First-principles data

YRu₃AlSn in P6₃/mmc; DFT-PBEsol; formation energy -0.20 eV/atom
CrCo₂Ni₉ in P4/mmm; DFT-r2SCAN (remark: doubtful); formation energy 0.02 eV/atom
SnHg₃S₄ in Amm2; SevenNet-0 (machine-learned potential); formation energy -0.16 eV/atom
RuCo₂Ni₂Al₅ in R3m; DFT-HSE06 (remark: doubtful: it includes the strain energy of another functional's geometry); formation energy -0.73 eV/atom
Sr₂CoPO₆ in Fm3̄m; DFT-PBEsol; formation energy -2.20 eV/atom
Zr₂IrSi₂ in Immm; DFT-PBEsol; formation energy -1.08 eV/atom
Cs₂N₂F in C2/m; AM05; formation energy -1.38 eV/atom
CdSn₂O₂I₂ in C2/m; MS2 (remark: doubtful: it includes the strain energy of another functional's geometry); formation energy -1.02 eV/atom
NaLiInGaS₄ in C2; DFT-r2SCAN (remark: doubtful: it includes the strain energy of another functional's geometry); formation energy -1.08 eV/atom
ScOs₂Ge₂ in I4/mmm; DFT-r2SCAN; formation energy -0.28 eV/atom
La₂CCl₂ in P3̄m1; rVV10; formation energy -1.55 eV/atom
HfV3SiC2 in Cmcm; DFT-r2SCAN; formation energy -0.65 eV/atom